First-principles data

polar orthorhombic HfO₂ [Pca2₁, #29], substitutional Mg on the Hf site, M_tot = 1 μ_B at q = -1, M_tot = 0 μ_B at q = -2 | DD-r2SCAN (remark: one charge is never the lowest (negative U); the carrier changes its orbital on the way; such barriers missed their lab check, and real ones can be far lower) | Marcus activation energy for hole capture by the defect in charge state -2: 0.01 eV
reaction Ti(CH3)2Cp2* → Ti(CH2)(CH3)Cp2* + H* on Si-terminated C54-TiSi2(111) precovered with 8.8 Si per nm², in-plane cell area 1.82 nm² | harmonic transition-state theory on rev-vdW-DF2 (remark: this method missed its lab check on clean surfaces' barriers; a pose with a barely broken bond is lower; an adsorbed state may be short-lived; the search may have missed a lower arrangement of the layer; only an estimate, as no saddle converged; may be too fast, as any rise to the separated fragments isn't counted) | log10(k1/s⁻¹), forward step, T = 200 °C: 6.5 | log10(k1/s⁻¹), forward step, T = 300 °C: 7.3 | log10(k1/s⁻¹), forward step, T = 400 °C: 8.0
one Se atom on a free-standing trigonal-prismatic (1H) WS₂ monolayer with one missing S in each face at the closest possible spacing | r2SCAN+rVV10 (remark: r2SCAN+rVV10 missed the one such barrier measured; bonds of the sheet break open) | energy of the membrane-crossing transition state relative to the separated atom and sheet: -0.73 eV | penetration TS energy referenced to an adatom on the defect-free sheet: 0.62 eV
diffusion of Ta through the fcc Rh lattice | PBEsol (remark: the same calculation in r2SCAN missed its lab check) | total activation energy for diffusion: 4.05 eV